First-principles data

Crystal  Space group  experiment  Functional  Theoretical density [g/cm3]  E_compound − E_competing phases [meV/atom]  Crystal binding energy relative to isolated atoms [eV atom⁻¹]
Al2Te3  Cc, #9  Al2Te3 (phase not stated): density = 4.5 g/cm³ (300 K), cohesive energy = 3.36 eV per atom (heats of formation)  r²SCAN+rVV10  4.57  -19  3.53